{"formula": "Ba2MgMoO6", "sg": "Fm-3m, No. 225", "case": "S-on-O substitution, 1 in every 24 substituted", "xc": "DFT (LDA)", "remark": "doubtful: it includes the strain energy of another functional's geometry", "substitution energy [eV]": 4.5}
{"formula": "LaFeSi2", "sg": "Cmcm", "case": "As substituting for Si (5-fold site), 1 in 16", "xc": "DFT-r2SCAN", "substitution energy [eV]": -0.2}